Simulation summary

Calculations on Ge4Si3C (Pm) with HSE06 yield an average DOS within approximately ±0.4 eV of the Fermi level of 0.071 states/eV per atom.
With optB88-vdW, we obtain for TiPt6Si4 (P-6m2, hexagonal) an average DOS within approximately ±0.4 eV of the Fermi level of 0.515 states/eV per atom.
With r2SCAN, we obtain for ordered AlTe0.5Se0.5 (C2, monoclinic) an average DOS within approximately ±0.4 eV of the Fermi level of 0.372 states/eV per atom, a maximum phonon frequency at Γ (simulation cell) of 297.1 cm^-1 and a ΔH_mix relative to AlTe (Fm-3m) and AlSe (Fm-3m) of 16.90 meV per atom.
Calculations on Y2Zn2NiPtGe4 (C222, orthorhombic) with HSE03 yield an average DOS within approximately ±0.4 eV of the Fermi level of 0.190 states/eV per atom and a ΔH_mix relative to YZnNiGe2 (I-4m2) and YZnPtGe2 (I-4m2) of -5.418 meV per atom.
With AM05, we obtain for Hf2SnBi3 (P-4m2, tetragonal) an average DOS within approximately ±0.4 eV of the Fermi level of 0.419 states/eV per atom.
With r2SCAN, we obtain for CsCl-type AlCo (remark: doubtful) an average DOS within approximately ±0.4 eV of the Fermi level of 0.455 states/eV per atom and a maximum phonon frequency at Γ (simulation cell) of 404.7 cm^-1.
Calculations on FeIn3 (P42/mnm, tetragonal) (keeping the RuIn3 lattice) with mBEEF yield an average DOS within approximately ±0.4 eV of the Fermi level of 0.458 states/eV per atom, a spin polarization ratio near the Fermi energy of -0.49 % and a maximum spin magnetic moment on a single atom of 2.363 μ_B.
With PBEsol, we obtain for InGa2N2Sb (Cm) (remark: doubtful) an average DOS within approximately ±0.4 eV of the Fermi level of 0.171 states/eV per atom.
Calculations on ScGe (P21/m) with BEEF-vdW yield an average DOS within approximately ±0.4 eV of the Fermi level of 0.537 states/eV per atom.
Calculations on LaNi3Cu2 (P6/mmm) with HSE06 yield an average DOS within approximately ±0.4 eV of the Fermi level of 0.354 states/eV per atom.
Calculations on Ta2C (P-31m) with LAK yield an average DOS within approximately ±0.4 eV of the Fermi level of 0.333 states/eV per atom.
With r2SCAN, we obtain for Sn2Pb3Se6 (C2, monoclinic) (keeping the Sn2Ge3Se6 lattice) an average DOS within approximately ±0.4 eV of the Fermi level of 0.290 states/eV per atom.